DFT results

Within DFT (PBEsol), I$_5$In$_4$K (I4/m, tetragonal) is found to have a static dielectric constant of 20. LuMgNO (P4/mmm, tetragonal) was studied in PET-OMAD-S (machine-learned potential), where its elastic constant C44 equals 166.0 GPa, its Poisson's ratio (Hill average) equals 0.187, its longitudinal speed of sound in a polycrystal equals 6.845 km/s, its transverse speed of sound in a polycrystal equals 4.246 km/s and its elastic Debye temperature equals 616.1 K. Within GLLB-SC, HfMg$_2$O$_4$ (Fd$\bar{3}$m, cubic) (at a pressure of 4 GPa) is found to have a theoretical smallest direct gap of 8.261 eV. Within r2SCAN meta-GGA, Sr5MgO6 (C2/m) (+3% biaxial strain in the (100) plane) is found to have a longest distance from Sr to its first shell of neighbours of 2.739 Å and a strain normal to the (100) plane of -2.004 %. enargite-type Cu$_3$PS$_4$ (biaxially strained by -0.5% in the (010) plane) was studied in DFT (PBEsol), where its energy relative to the unstrained cell equals 0.423 meV/atom and its mean in-plane stress, positive in tension equals -0.809 GPa. Within LDA+SOC, D019 Co$_3$W (-3% strain along [0001], no Poisson relaxation) is found to have a net magnetic moment of 0.0 μB/atom. RbLaO2 (R-3m) (on the lattice of KLaO2) was studied in HSE06 hybrid DFT, where its theoretical band gap equals 4.7 eV. Within HSE06 hybrid DFT, CsAg2F3 (Immm) is found to have a lowest optical phonon at the zone centre (negative if imaginary) of 39.49 cm⁻¹. P$_2$Pd$_2$Ta (P$\bar{3}$m1, trigonal) was studied in AM05, where its formation energy equals -0.5 eV/atom. BaBiO$_6$Sb (P312, trigonal) was studied in DFT (PBEsol), where its static dielectric constant equals 11. Ga5N4As (Imm2) was studied in PET-OMat-S (machine-learned potential), where its formation energy equals -0.3 eV/atom. Al4AsSb3 (P-4m2) (-2% uniaxial strain along [100]) was studied in PET-MAD-S 1.6 (machine-learned potential), where its energy relative to the unstrained cell equals 2.879 meV/atom and its uniaxial stress, positive in tension equals -1.648 GPa.